Computed values

Q: What does PBEsol give for Al9 Cu6 Mg1 Tb2 [P6/mmm, No. 191]?
A: The formation energy from the elements is -0.39 eV atom⁻¹.

Task: estimate the r2SCAN result for ordered K₂AgIn₀.₅Al₀.₅As₂ [C2/m, No. 12].
Answer: formation energy from the elements -0.53 eV atom⁻¹

Task: estimate the r2SCAN result for ordered Sc₀.₅Ga₀.₅N [Pna2₁, No. 33].
Answer: formation energy from the elements -1.23 eV atom⁻¹

Task: estimate the r2SCAN result for C2 Ga1 Ti3 [P6₃/mmc, No. 194].
Answer: formation energy from the elements -0.93 eV atom⁻¹